When Y12Ga7 [Im-3] is calculated with r2SCAN, the V/N is 26.8 Å³ per atom. When monoclinic TlCuFe₂O₄ [C2/m] is calculated with r2SCAN, the V/N is 16.1 Å³ per atom.